Simulation summary

[perturbation theory (r2SCAN)] ordered Mg2Ge0.5Si0.5 (space group R-3m, No. 166), temperature: 300, bands: hse06, carriers: electrons, doping: 19: high-frequency dielectric constant used as input to AMSET = 12.8
[perturbation theory (r2SCAN)] Pb2MgO3 (space group Pnma, No. 62): high-frequency dielectric constant used as input to AMSET = 5.4
[perturbation theory (r2SCAN)] K2PdSe2 (space group Immm, No. 71): high-frequency dielectric constant used as input to AMSET = 5.9
[perturbation theory (r2SCAN)] CuHg2AlS4 (space group I-4, No. 82), temperature: 600, bands: hse06, carriers: holes, doping: 19: high-frequency dielectric constant used as input to AMSET = 8.4